Simulation summary

reaction W(CO)<sub>6</sub>* + O* → W(CO)<sub>5</sub>* + CO<sub>2</sub>* on the W(110) surface
functional: rev-vdW-DF2
remark: DFT didn't follow the whole path
W-C distance in the transition state (breaking bond): 2.04 Å
C-O distance in the transition state (forming bond): 2.79 Å
magnitude of the transition state's imaginary frequency (rigid slab): 40 cm-1
net Bader charge on the adsorbate in the transition state: -1.37 e
zero-point correction to the forward barrier: -0.03 eV